First-principles data

According to HSE06 on r2SCAN geometries, an O atom (bonded to 1 In and 2 Zn; 3.64 Å from the defect) at an O vacancy holding one H (charge -1; as H on metal; the missing O was bonded to 2 Ga and 2 Zn; nearest metals Zn at 2.0 Å, Ga at 2.0 Å, Zn at 2.0 Å, Ga at 2.4 Å and Zn at 3.3 Å) in non-crystalline InGaZnO₄ (remark: such values missed their lab check; a learned potential made the glass; metals trap two of the electrons, and in HSE06 such forms are almost never as stable as charge +1) has a ¹⁷O QCC (C_Q) of 5.50 MHz.
At the HSE06 on r2SCAN geometries level, an O atom (bonded to 1 In, 1 Ga and 1 Zn; 3.30 Å from the defect) at an O vacancy (charge +2; the missing O was bonded to 2 In, 1 Ga and 1 Zn; nearest metals In at 2.3 Å, In at 2.3 Å, Zn at 2.5 Å, Ga at 2.9 Å and In at 3.3 Å) in amorphous phase of In-Ga-Zn-O with 5:1:3 cation stoichiometry (remark: such values missed their lab check; a learned potential made the glass; the structure isn't a minimum in HSE06; includes a lasting rearrangement of the glass) shows a ¹⁷O QCC (C_Q) of 5.08 MHz.
According to DFT-r2SCAN, an O atom (bonded to 3 In and 1 Ga; 3.89 Å from the defect) at interstitial H (charge -1; as a hydroxyl; nearest metals Zn at 2.3 Å, In at 2.5 Å, In at 2.6 Å, In at 2.6 Å and In at 2.8 Å) in amorphous In-Ga-Zn oxide (In:Ga:Zn = 4:1:1) (remark: such values missed their lab check; a learned potential made the glass; it may ionize in a larger cell; metals trap two of the electrons, and in HSE06 such forms are almost never as stable as charge +1) has a ¹⁷O QCC (C_Q) of 2.93 MHz and a quadrupolar asymmetry parameter η_Q of 0.27.
According to r2SCAN with HSE06 band edges, the Na_Ge defect in GeSi₃ in P4̄m2 (ordered structure, atoms exchanged with the bulk elements) (remark: not converged with the cell's size; not checked against measurements) has an E_form (E_F at midgap) of 3.88 eV and an equilibrium charge state for a mid-gap Fermi level of 0.00 e.
According to HSE06 + Boltzmann transport with a constant mean free path, LaZn2Al2 in I4/mmm (r2SCAN structure) (remark: the same calculation in r2SCAN missed its lab check; a component's sign depends on the scattering that is assumed) has an ordinary Hall effect (OHE) coefficient in a weak a-axis magnetic field at 295 K (negative for electrons) of 8.05 ×10⁻¹⁰ m³/C, a normal Hall coefficient at 295 K in a weak magnetic field parallel to c (negative for n-type conduction) of 2.18 ×10⁻¹⁰ m³/C and a direction-averaged ordinary low-field Hall coefficient R_H at 295 K (negative for electrons) of 6.09 ×10⁻¹⁰ m³/C.
According to transition-state theory on r2SCAN+rVV10 with PBEsol's prefactor, an isolated Co adatom on Cu(100) with 25% Mn in the top layer (remark: not checked against measurements; the added element's arrangement is assumed) has a k_hop per path along the easiest direction (T = 25 °C) of 6.5 s⁻¹, a k_hop per path along the easiest direction (T = 100 °C) of 1600 s⁻¹, a k_hop per path along the easiest direction (T = 250 °C) of 800000 s⁻¹ and a k_hop per path along the easiest direction (T = 400 °C) of 2.6e+07 s⁻¹.
At the r2SCAN+rVV10 level, h-BN-like GaN with 33.3% La substitution on the cation sublattice, layers constrained to be planar (ε_xx = ε_yy = +1% referred to the wurtzite phase's (0001) plane, one SQS realization, Ga₃₂La₁₆N₄₈) shows a mean atomic charge of Ga from Bader analysis of 1.55 e, a mean atomic charge of La from Bader analysis of 1.87 e and a mean atomic charge of N from Bader analysis of -1.66 e.
At the PBE0-D3(BJ)//ωB97X-D3(BJ) level, the gas-phase dissociative ionization e⁻ + MoCl5(SH) → MoCl4(SH)⁺ (as loosely held pieces) + Cl + 2 e⁻ (remark: not checked against measurements) shows a thermodynamic threshold (T = 0 K) of 9.39 eV.